First-principles data

Formula & Symmetry & System & Theory & Density of states N(E) averaged over approximately EF ± 0.2 eV [states/eV per atom] \\
\hline
MoRuAl4 & Cmmm & (010) surface, 16.9 Å film & vdW-DF-cx & 0.632 \\
monoclinic MgGa5(1 1 0) slab & C2/m & 7.3 Å thick & DFT (LDA) & 0.288 \\